Formula  Space group  Theory  Result
rhombohedral SnTl$_{3}$K$_{3}$O$_{8}$  R$\bar{3}$m, rhombohedral  r2SCAN  EFG tensor eigenvalue V$_{zz}$ for Sn 4.93 ×10²¹ V/m²; (V$_{xx}$ − V$_{yy}$)/V$_{zz}$ at the Sn site 0.00
Sr2InAlTe5  Cmc21  r2SCAN+rVV10  EFG tensor eigenvalue V$_{zz}$ for In 2.82 ×10²¹ V/m²; (V$_{xx}$ − V$_{yy}$)/V$_{zz}$ at the In site 0.33; magnitude of the In quadrupole coupling constant 52.7 MHz; highest nuclear quadrupole resonance frequency of indium 8.70 MHz; EFG tensor eigenvalue V$_{zz}$ for Al -0.69 ×10²¹ V/m²; (V$_{xx}$ − V$_{yy}$)/V$_{zz}$ at the Al site 0.88